Simulation summary

| formula | space group | theory | result |
|---|---|---|---|
| Ti2Cu4Zn | Immm | r2SCAN | permittivity at 633 nm (ε1) -8.1; permittivity at 633 nm (ε2) 22 |
| TlPb2BrCl4 | C2/m | r2SCAN+rVV10 | electrons per atom (filled shells, Tl 6s) 1.9; band centre from the valence band top (filled shells, Tl 6s) -3.09 eV; electrons per atom (filled shells, Tl 6p) 0.8; electrons per atom (filled shells, Pb 6s) 2.0; band centre from the valence band top (filled shells, Pb 6s) -6.35 eV; electrons per atom (filled shells, Pb 6p) 1.3 |
| Ag3TaS4 | Pmn2_1 | r2SCAN | electrons per atom (filled shells, Ag 4d) 9.8; band centre from the valence band top (filled shells, Ag 4d) -3.21 eV; electrons per atom (filled shells, Ta 5d) 3.6; electrons per atom (filled shells, S 3p) 4.7; band centre from the valence band top (filled shells, S 3p) -3.15 eV |
| Cs2PdBr2Cl2 | Cmmm | r2SCAN+rVV10 | electron mass (along a) 0.70 m_e; electron mass (along b) 0.95 m_e; electron mass (along c) 39 m_e |